At the r2SCAN+rVV10 level, HfI4 adsorbed on Si(100)-(2×1), with one Cl on each dimer atom (coverage 0.85 per nm², intact) (remark: at best metastable, as a reacted form is lower in r2SCAN+rVV10) shows a shortest nonbonded distance from Hf of the adsorbed species to Cl of the substrate surface of 4.14 Å and a largest-magnitude change in Hf-I bond length on adsorption (signed) of 0.008 Å. At the rev-vdW-DF2 level, cyclic CCH(O)CH$_2$CH$_2$CCHCH$_2$CH adsorbed on the Rh(211) surface (remark: this method missed its lab check) shows a formation energy (gas-phase references: H$_2$O, CH$_4$, H$_2$) of 6.88 eV. According to optB88-vdW//r2SCAN+rVV10, dichlorodimethylsilane adsorbed on amorphous SiO2 with 4.1 OH per nm² (1.45 nm² cell) (remark: not checked against measurements; one patch of a glass that a learned potential made; the slab has a lower form) has a molecular ΔE$_{ads}$ (negative for binding) of -0.99 eV. At the B2GP-PLYP-D3(BJ)//ωB97X-D3(BJ) level, the reaction NiCl$_2$(AsH$_3$)(g) + e⁻ → NiCl(AsH$_3$)⁻(g, rearranged) + Cl(g) (remark: not checked against measurements) shows a thermodynamic threshold energy at 0 K of 1.46 eV.